| formula | space group | system | theory | remark | result |
|---|---|---|---|---|---|
| Ge(SiCl3)Cl3 → Ge(SiCl3)Cl2 + Cl (gas phase) | - | - | PBE0-D3(BJ)//ωB97X-D3(BJ) | not checked against measurements | 0 K bond dissociation energy 3.77 eV |
| α-Ga2O3 | No. 167 | substitutional Y on the Ga site, neutral point defects, number density 1·10²⁰ cm⁻³ | PBEsol (partly with r²SCAN force constants) + T-matrix and Boltzmann transport | the same calculation in r2SCAN missed its lab check | mean inverse phonon lifetime at 1.5 THz from defect-induced force-constant changes alone 0.98 ns⁻¹; mean inverse phonon lifetime at 2 THz from defect-induced force-constant changes alone 3.8 ns⁻¹; mean inverse phonon lifetime at 3 THz from defect-induced force-constant changes alone 53 ns⁻¹; mean inverse phonon lifetime at 4 THz from defect-induced force-constant changes alone 66 ns⁻¹; mean inverse phonon lifetime at 6 THz from defect-induced force-constant changes alone 29 ns⁻¹; mean inverse phonon lifetime at 8 THz from defect-induced force-constant changes alone 90 ns⁻¹ |